{"formula": "amorphous SiCN:H dielectric whose H atomic fraction is 39% (represented by Si36N22C28H54)", "case": "reaction Si-N + H2S → Si-SH + H-N of one molecule with one Si-N bond, at one 1.75 Å bond picked as typical, with the attacked Si bonded to 1 N and 3 C, and the leaving N to 3 Si at angles of 119° and 143° to the bond, in the product", "xc": "r2SCAN+rVV10", "remark": "the glass is a bond-switching model", "q_Bader(attacked Si) [e]": 2.64, "Bader effective charge of the departing N atom [e]": -2.00, "QTAIM charge of the molecule's S atom [e]": -0.63, "transferred-H Bader charge [e]": 0.44}